DFT results

According to r2SCAN, a (100)-oriented AlPtCa surface in No. 62 (10.6 Å film) has a work function of 4.07 eV.

According to HSE06, tungsten tetraboride (WB4) in No. 71 has a transverse speed of sound in a polycrystal of 5.539 km/s and an elastic Debye temperature of 889.7 K.

According to PBEsol, AlCd2CuSe4 in No. 82 has an elastic constant C44 of 29.41 GPa, a highest zone-centre vibration of the computed cell of 351.7 cm⁻¹, a Poisson's ratio (Hill average) of 0.347, a longitudinal speed of sound in a polycrystal of 4.092 km/s, a transverse speed of sound in a polycrystal of 1.979 km/s and an elastic Debye temperature of 228.0 K.

At the PBEsol level, the neutral As vacancy (site 2 of 4) in Al2Ga5As4Sb3 in No. 1 (42-atom cell) shows a calculated gap between filled and empty levels of 0.000 eV.

According to HISS, a (110)-oriented Al5PtRh4 surface in No. 123 (8.3 Å film) has a work function of 4.77 eV.

At the r2SCAN level, BaLaAu4 in I-4m2 shows a formation energy of -0.78 eV/atom.

According to r2SCAN+SOC, a (010)-oriented SnAuScS2Se surface in No. 63 (21.0 Å film) has a calculated band gap of 0.96 eV.

At the r2SCAN level, MgCu2SiSe4 in I-42m shows a hole mass (harmonic mean over directions) of 0.441 m_e.

At the PBEsol level, a (11-20)-oriented ZnVSrF6 surface in No. 149 (10.8 Å film) shows a largest spin moment on one atom of 2.349 μB.

At the r2SCAN level, the neutral Ga vacancy in GaHf3N in No. 63 (30-atom cell) shows a density of states within about 0.4 eV of the Fermi level of 0.524 states/eV per atom.

According to PET-OMat-S (machine-learned potential), a (110)-oriented ordered Ba0.5Sr1.5Zn surface in No. 12 (12.8 Å film) has a surface energy of 0.39 J/m2.

At the MACE-MPA-0 (machine-learned potential) level, Ga6Co5Mn in No. 71 shows a formation energy of -0.25 eV/atom.

At the EAM (force field) level, TaTiMoAl8Ni in P3m1 (remark: doubtful: it relaxed to a cell whose proportions differ from the given one's by over 8%) shows a shear modulus (Hill average) of 29.70 GPa, a Young's modulus (Hill average) of 80.96 GPa, an elastic constant C11 of 134.1 GPa, an elastic constant C12 of 74.90 GPa, an elastic constant C13 of 80.18 GPa and an elastic constant C33 of 149.3 GPa.

According to r2SCAN, a Se atom occupying a S lattice site in Pd3S4 in No. 227 (1 in 32) has a substitution energy of 0.10 eV.

At the HSE12s level, the (100) surface of SrCaNb2O6 in I-42m (11.2 Å film) shows a work function of 2.47 eV.

At the r2SCAN level, Y2NiPd7P4 in C2 (middle pair) shows a lattice constant a of 9.254 Å, a lattice constant b of 13.01 Å, a lattice constant c of 8.074 Å and a shortest distance between the two Ni atoms of 4.037 Å.